Calculated properties

crystal; space group; method; threshold energy for strong absorption (10 per micrometer) [eV]; reflectance (589 nm) [%]; refractive index n (λ = 589 nm); k at 589 nm; refractive index n (λ = 193 nm); k at 193 nm; experimental value
Al2SiO5; Pnnm; HSE06; 8.725; 5.082; 1.582; 0.000; 1.701; 0.000; refractive index 1.639 (andalusite, at 589 nm, mean of principal indices)